[Boltzmann equation in the hybrid HSE06] spinel MnFe2O4 (Fd-3m), temperature: 300 (remark: without scattering by spins): HSE06-BTE ⟨κl⟩ at 300 K = 14.86 W/mK, lattice contribution to the thermal conductivity at 300 K, minimized over direction (Boltzmann equation, HSE06 hybrid functional) = 14.86 W/mK, lattice thermal conductivity anisotropy ratio κ_max/κ_min at 300 K (BTE, HSE06) = 1.00
[Boltzmann equation in the hybrid HSE06] Cu2Al2SeS3 (C2), temperature: 300: HSE06-BTE ⟨κl⟩ at 300 K = 5.57 W/mK, lattice contribution to the thermal conductivity at 300 K, minimized over direction (Boltzmann equation, HSE06 hybrid functional) = 5.26 W/mK, lattice thermal conductivity anisotropy ratio κ_max/κ_min at 300 K (BTE, HSE06) = 1.10, average fractional linewidth Γ/ω at T = 300 K from the HSE06 phonon BTE = 2.62 %, relative weight of the Wigner coherence term in κ_lat at 300 K (BTE with the HSE06 hybrid functional) = 2.10 %
[Boltzmann equation in the hybrid HSE06] MgBeGe2As4 (I-4), temperature: 300: HSE06-BTE ⟨κl⟩ at 300 K = 25.58 W/mK, lattice contribution to the thermal conductivity at 300 K, minimized over direction (Boltzmann equation, HSE06 hybrid functional) = 24.95 W/mK, lattice thermal conductivity anisotropy ratio κ_max/κ_min at 300 K (BTE, HSE06) = 1.04, average fractional linewidth Γ/ω at T = 300 K from the HSE06 phonon BTE = 0.52 %, relative weight of the Wigner coherence term in κ_lat at 300 K (BTE with the HSE06 hybrid functional) = 0.21 %
[Boltzmann equation in the hybrid HSE06] YAlSe3 (Pm), temperature: 300: HSE06-BTE ⟨κl⟩ at 300 K = 1.56 W/mK, lattice contribution to the thermal conductivity at 300 K, minimized over direction (Boltzmann equation, HSE06 hybrid functional) = 0.67 W/mK, lattice thermal conductivity anisotropy ratio κ_max/κ_min at 300 K (BTE, HSE06) = 4.09, average fractional linewidth Γ/ω at T = 300 K from the HSE06 phonon BTE = 3.40 %, relative weight of the Wigner coherence term in κ_lat at 300 K (BTE with the HSE06 hybrid functional) = 8.00 %
[Boltzmann equation in the hybrid HSE06] rock-salt MgS, temperature: 300: HSE06-BTE ⟨κl⟩ at 300 K = 15.74 W/mK, lattice contribution to the thermal conductivity at 300 K, minimized over direction (Boltzmann equation, HSE06 hybrid functional) = 15.74 W/mK, lattice thermal conductivity anisotropy ratio κ_max/κ_min at 300 K (BTE, HSE06) = 1.00, average fractional linewidth Γ/ω at T = 300 K from the HSE06 phonon BTE = 1.48 %, relative weight of the Wigner coherence term in κ_lat at 300 K (BTE with the HSE06 hybrid functional) = 1.33 %
[Boltzmann equation in the hybrid HSE06] BeTe (F-43m), temperature: 300: HSE06-BTE ⟨κl⟩ at 300 K = 87.22 W/mK, lattice contribution to the thermal conductivity at 300 K, minimized over direction (Boltzmann equation, HSE06 hybrid functional) = 87.22 W/mK, lattice thermal conductivity anisotropy ratio κ_max/κ_min at 300 K (BTE, HSE06) = 1.00, average fractional linewidth Γ/ω at T = 300 K from the HSE06 phonon BTE = 0.18 %, relative weight of the Wigner coherence term in κ_lat at 300 K (BTE with the HSE06 hybrid functional) = 0.24 %
[Boltzmann equation in the hybrid HSE06] GaAlN2 (Pna21), temperature: 300: HSE06-BTE ⟨κl⟩ at 300 K = 111.81 W/mK, lattice contribution to the thermal conductivity at 300 K, minimized over direction (Boltzmann equation, HSE06 hybrid functional) = 110.48 W/mK, lattice thermal conductivity anisotropy ratio κ_max/κ_min at 300 K (BTE, HSE06) = 1.03, average fractional linewidth Γ/ω at T = 300 K from the HSE06 phonon BTE = 0.32 %, relative weight of the Wigner coherence term in κ_lat at 300 K (BTE with the HSE06 hybrid functional) = 0.14 %
[Boltzmann equation in the hybrid HSE06] Be4WO7 (F-43m), temperature: 300: HSE06-BTE ⟨κl⟩ at 300 K = 39.95 W/mK, lattice contribution to the thermal conductivity at 300 K, minimized over direction (Boltzmann equation, HSE06 hybrid functional) = 39.95 W/mK, lattice thermal conductivity anisotropy ratio κ_max/κ_min at 300 K (BTE, HSE06) = 1.00, average fractional linewidth Γ/ω at T = 300 K from the HSE06 phonon BTE = 0.61 %, relative weight of the Wigner coherence term in κ_lat at 300 K (BTE with the HSE06 hybrid functional) = 1.58 %